Computed values

With RPBE+D3(BJ), we obtain for 2H-AlN ((0001) plane strained biaxially by +2%, remaining dimensions unchanged) an orientationally averaged effective hole mass (harmonic average) of 0.648 m_0.
With EAM (force field), we obtain for AgTi₂ [I4/mmm] (+3% biaxial strain parallel to (001)) a strain energy per atom of 6.515 meV/atom and a mean in-plane stress σ∥ (positive = tensile) of 1.706 GPa.
Calculations on vacancy-ordered double perovskite SnRb₂Br₆ [Fm3̄m] with vdW-DF yield a mean atomic volume of 36 Å³/atom.
With DFT-r2SCAN, we obtain for SnGe [P3̄m1] a mean atomic volume of 29 Å³/atom.